Simulation summary

Nb substituting for Ta in a sheet of TaS2 (8.33% Nb) was studied in RPBE, where its density of states within about 0.4 eV of the Fermi level equals 0.434 states/eV per atom.